Within DFT-LDA, Al5BN6 in P-62m (remark: doubtful: it includes the strain energy of another functional's geometry) is found to have an enthalpy of formation of -1.14 eV per atom.
Within PBE+D3(BJ), an isolated sheet of Ga6TeSe5 in Cm (layer number N = 1) is found to have an enthalpy of formation of -0.45 eV per atom.